Calculations on AlGeTe (space group R-3m, rhombohedral) with evGW0 yield a calculated E_gap of 1.49 eV. Calculations on the (10-12) surface of Mg2Ti3O8 (space group P63mc) with r²SCAN yield a specific surface energy of 1.21 J m-2. Calculations on LiNbO3-type SnZnO3 (space group R3c, rhombohedral) with r2SCAN+rVV10 yield a heat of formation of -1.82 eV/atom. Calculations on Cu2Pd3La3 (space group P-62m, hexagonal) with r²SCAN yield a V/N of 22.0 Å^3/atom. With r²SCAN, we obtain for Tc2PaLu (space group Fm-3m, cubic) a magnetization M of 0.00 Bohr magnetons per atom. With r²SCAN, we obtain for TiO2-II (space group Pbcn) a self-trapped hole level depth of 1.20 eV, a self-trapping energy for holes of 0.31 eV and an O-site self-trapped hole (STH) level above the valence band edge of 1.20 eV. With r²SCAN, we obtain for the (20-23) surface of Nb2MnFe3 (space group P63/mmc) a specific surface energy of 2.74 J m-2. Calculations on InNi6As (space group P4/mmm, tetragonal) with r²SCAN yield a calculated density of 9.49 g cm⁻³, a signed distance to the hull of all other phases (positive above) of 46 meV/atom, an atomisation energy per atom of 4.25 eV/atom and a total density of states (TDOS) at E_F of 0.58 per eV per atom.